With r2SCAN+SOC, we obtain for As4MgRh6 [P-6m2] (r2SCAN-relaxed structure) a (ρ₀λ)_a, constant mean free path of 23.9 ×10⁻¹⁶ Ω m², a ρ₀λ product along c (constant mean free path approximation) of 23.8 ×10⁻¹⁶ Ω m² and a ρλ (constant λ, from direction-averaged σ) of 23.9 ×10⁻¹⁶ Ω m².